compound & symmetry & functional & result \\
\hline
Pt5SnGe & P4/mmm & r2SCAN & Pt 5d orbital occupancy per atom 9.1; occupied Pt 5d band centre relative to E$_{F}$ -3.50 eV; Sn 5s orbital occupancy per atom 1.4; occupied Sn 5s band centre relative to E$_{F}$ -8.47 eV; Sn 5p orbital occupancy per atom 2.5; occupied Sn 5p band centre relative to E$_{F}$ -5.33 eV \\
orthorhombic ScZr$_{2}$Pt & Immm & r2SCAN & average Sc Bader charge 1.45 e; average Zr Bader charge 0.49 e; average Pt Bader charge -2.43 e \\
tetragonal VW$_{2}$Cr & P4/mmm & r2SCAN & vanadium electric field gradient (V$_{zz}$) 1.09 ×10²¹ V/m²; EFG asymmetry (V) 0.00; absolute value of eQV_zz/h at the vanadium nucleus 1.37 MHz; maximum vanadium nuclear quadrupole resonance (NQR) frequency 0.294 MHz; tungsten electric field gradient (V$_{zz}$) 0.53 ×10²¹ V/m²; EFG asymmetry (W) 0.00 \\
LuMn6Ge6 & P6/mmm & r2SCAN & D(E$_{F}$) 0.24 per eV per atom \\
orthorhombic Ti$_{3}$NiIr$_{2}$GaAl$_{2}$ & Amm2 & r2SCAN & real part of the dielectric function at 633 nm 4.9; imaginary permittivity ε″ at 633 nm 27 \\
NpIBr3 & Pmma & r2SCAN+rVV10 shifted to the HSE06 gap & refractive index along the a axis at 589 nm 2.07; refractive index n$_{b}$ at 589 nm 2.27; refractive index at 589 nm for light polarized along c 2.80 \\
BiCdNpO6 & P-31c & r2SCAN & bismuth electric field gradient (V$_{zz}$) -0.67 ×10²¹ V/m²; EFG asymmetry (Bi) 0.00; absolute value of eQV_zz/h at the bismuth nucleus 6.83 MHz; maximum bismuth nuclear quadrupole resonance (NQR) frequency 1.14 MHz; cadmium electric field gradient (V$_{zz}$) 5.17 ×10²¹ V/m²; EFG asymmetry (Cd) 0.00 \\
orthorhombic Rb$_{2}$NiPt$_{2}$S$_{4}$ & Fmmm & r2SCAN+rVV10 & electron effective mass for density of states calculations 1.8 m_0; effective density of states in the conduction band at 300 K 6.2e+19 cm⁻³; energy offset of the second conduction band from the first 0.83 eV; effective mass of a hole (m*$_{h}$) 1.8 m_0; m$_{dh}$* 1.6 m_0; effective density of states at the valence band edge at 300 K 5.3e+19 cm⁻³ \\